drift-diffusion with the PBEsol/HSE06 barrier predicts that the TiN electrode on 2.75-nm-thick HfO2 and 0.4-nm-thick SiO2 with 2 scandium atom(s) in the capping plane, 3 oxygen-plane and 4 contact-plane sites unoccupied, and 1 oxygen atom(s) in the second plane has a threshold voltage (Vt) of 0.594 V and a channel sheet carrier density of 1.64 10¹²/cm².
LDA predicts that the TiC electrode on 2.1-nm-thick HfO2 and 0.5-nm-thick SiO2 with 2 tantalum atom(s) in the capping plane, 3 oxygen-plane and 4 contact-plane sites unoccupied, and 4 nitrogen atom(s) in the second plane has a threshold voltage (Vt) of 0.222 V, a log₁₀ J_g of -3.70 A/cm², a channel sheet carrier density of 8.33 10¹²/cm², an effective work function (EWF) of 4.42 eV and a work of separation of 11.0 J/m^2.